Computed values

DFT (r2SCAN) predicts that CaRuCuSi2 (I-4m2) (-1.5% biaxial strain in the (001) plane) has an out-of-plane strain normal to (001) of 1.519 %.

DFT (LDA) predicts that tetragonal WOBr₄ (I4) (remark: doubtful: it includes the strain energy of another functional's geometry) has a formation energy from the elements of -1.26 eV atom⁻¹. As measured, WOBr4 (I4) has a formation enthalpy of -130.1 kcal/mol, or -0.9403 eV/atom (298 K).

DFT-PBEsol gives La4PdAg3 (Pmm2) (+0.75% biaxial strain in the (001) plane) an average volume per atom of 26.8 Å3/atom.

DFT (r2SCAN) gives C5H4N2O3S2 (P-1) (-3.6% biaxial strain in the (001) plane, other dimensions held) a directionally averaged hole effective mass (harmonic mean) of 1.670 m0.

DFT (LDA) gives orthorhombic CS₂ (Cmce) (at 1.5 gigapascals) an average volume per atom of 19.7 Å3/atom.

rev-vdW-DF2 gives tetragonal AgH₄WNO₄ (I4̄) (remark: doubtful) a directionally averaged hole effective mass (harmonic mean) of 5.489 m0.

PBEsol+DMFT predicts that monoclinic La₂Pd₂Au₃ (C2/m) (biaxially strained by +0.75% in the (010) plane) has a calculated band-gap energy of 0.00 eV.

DFT (r2SCAN) predicts that BiFeO3 (R3c) (remark: not the ground state) has a calculated band-gap energy of 0.00 eV.

hybrid DFT (HSE06) gives orthorhombic ordered Ga₀.₈Al₀.₂P₀.₄As₀.₆ (Imm2) (biaxially strained by -1.2% in the (010) plane) a calculated band-gap energy of 1.92 eV.

r²SCAN+rVV10 gives C12H28NiP2Se4 (P21/c) (at 4.5 GPa) (remark: doubtful) an electron effective mass of 2.23 m0.

DFT (r2SCAN) predicts that MnP-type PdSi (Pnma) (at 3 gigapascals) has a calculated band-gap energy of 0.00 eV. Experiment gives PdSi (B31, Pnma) at ambient pressure a band gap of 0 eV (a metal, no gap).

DFT (r2SCAN) gives orthorhombic ordered LaGe₀.₂₅Si₀.₇₅ (Pmm2) (biaxially strained by +1.5% in the (001) plane) a calculated band-gap energy of 0.00 eV.